DFT results

compound & symmetry & functional & remark & magnetic moment per atom [μB per atom] \\
\hline
Tm$_{13}$In$_2$ & C2/m & r2SCAN+rVV10 & 4f moments left out; the magnetic order is undecided & 0.0 \\